With HSE06 with independent particles, we obtain for GeSe [Cmc21] (wavelength: 2000) an α_HSE06(2000 nm) of 0 per μm and an electronic contribution to the relative permittivity from HSE06 bands at the independent-particle level of 19.89.